Formula & Symmetry & System & Functional & Result \\
\hline
B1 lead(II) sulfide & - & palladium incorporated on the lead sublattice (PdPb) & DD-RSH-CAM & Pd–S nearest-neighbour bond length for charge 0 2.44 Å; off-center distance of the Pd dopant, charge state 0 0.01 Å; Pd–S nearest-neighbour bond length for charge -2 2.42 Å; off-center distance of the Pd dopant, charge state -2 1.47 Å \\
Ge4Se3S & P-1 & interstitial palladium atom (Pd_i), an ordered alloy & DD-RSH-CAM & Pd–S nearest-neighbour bond length for charge +2 2.36 Å; Pd–Ge nearest-neighbour bond length for charge +1 2.36 Å; Pd–S nearest-neighbour bond length for charge 0 2.30 Å \\